interstitial Ga near the interface in model 2 of a-SiO₂ on a-InGaZnO₄, z = 2.3 Å into a-SiO₂ (z = 0 at interface 2), nearest bonded atoms 4 O at q = +3 and 1 O at q = +1; TASK (remark: one site in one model; not converged with the cell's size; its depth differs with its charge; the same calculation in HSE06 missed its lab check); defect level (+3/+1) above E_V of a-InGaZnO₄ 1.52 eV
Cl_i point defect near the interface of a-Al₂O₃ on a-InGaZnO₄, amorphous InGaZnO₄ side of interface 1, depth 0.9 Å, bound to 1 Ga and 1 Zn in the +1 charge state, 1 Ga and 1 Zn in the -1 state; TASK (remark: one site in one model; a metastable level in HSE06; the glass itself may hold the carrier; includes a wider rearrangement of the stack; involves a charge at which the stack's own anions bond to each other; the defect moves or rebonds away from this site; the same calculation in HSE06 missed its lab check); defect level (+1/0) above E_V of a-InGaZnO₄ 0.43 eV